[r2SCAN+rVV10] polar orthorhombic (Pca21) ZrO2 with Si on 6.25% of the cation sites, (111) film at -1% biaxial strain, one quasi-random Zr30Si2O64 cell, uniform polarization reversal with the polar and spacer layers swapping roles: mean travel of the anions relative to the cations = 0.436 Å, effective charge of an anion over its travel = -1.95 e
[r2SCAN+rVV10] barium-doped ZrO2 in the polar Pca2_1 phase, Ba on 3.12% of cation sites with compensating V_O on 1.56% of O sites, (111)-oriented film at +2% epitaxial strain, biaxial, one Zr31BaO63 special quasirandom structure, uniform switching in which polar layers become spacers and vice versa: mean travel of the anions relative to the cations = 0.498 Å, effective charge of an anion over its travel = -1.96 e
[r2SCAN+rVV10] scandium-doped ZrO2 in the polar Pca2_1 phase, Sc on 6.25% of cation sites with compensating V_O on 1.56% of O sites, (111) film, -1% biaxial strain, Zr30Sc2O63 SQS cell, homogeneous polarization switching via the tetragonal phase: mean travel of the anions relative to the cations = 0.553 Å, effective charge of an anion over its travel = -1.98 e
[r2SCAN+rVV10] wurtzite AlN with In on 33.3% of the cation sites, (0001) film at -2% biaxial strain, one quasi-random Al32In16N48 cell, uniform polarization reversal through the layered hexagonal structure: mean travel of the anions relative to the cations = 1.337 Å, effective charge of an anion over its travel = -2.92 e
[r2SCAN+rVV10] ZrO2 in the polar orthorhombic Pca2_1 structure with Al replacing 3.12% and Sc replacing 3.12% of the cations, charge-balanced by vacancies on 1.56% of the O sites, stress-free, single Zr30AlScO63 special quasirandom structure, collective polarization reversal through the Pbcm intermediate with oxygen crossing the cation planes: mean travel of the anions relative to the cations = 0.727 Å, effective charge of an anion over its travel = -2.01 e
[r2SCAN+rVV10] Ce-doped polar orthorhombic (Pca2_1) HfO2 with Ce on 12.5% of cation sites, the dopants filling adjacent cation planes normal to the polar phase's c axis in turn, Hf28Ce4O64 cell at zero stress, coherent polarization reversal in which polar layers become spacers and vice versa: mean travel of the anions relative to the cations = 0.535 Å, effective charge of an anion over its travel = -1.94 e
[r2SCAN+rVV10] HfO2 in the polar orthorhombic Pca2_1 structure with Gd replacing 6.25% and Sc replacing 6.25% of the cations, charge-balanced by vacancies on 3.12% of the O sites, stress-free, single Hf28Gd2Sc2O62 special quasirandom structure, collective polarization reversal through the Pbcm intermediate with oxygen crossing the cation planes: mean travel of the anions relative to the cations = 0.742 Å, effective charge of an anion over its travel = -2.02 e
[r2SCAN+rVV10] polar orthorhombic (Pca21) HfO2 with Gd on 12.5% of the cation sites and Nb on 12.5% of the cation sites, cell relaxed to zero stress, single Hf24Gd4Nb4O64 SQS, all units switched together via the tetragonal structure: mean travel of the anions relative to the cations = 0.571 Å, effective charge of an anion over its travel = -1.97 e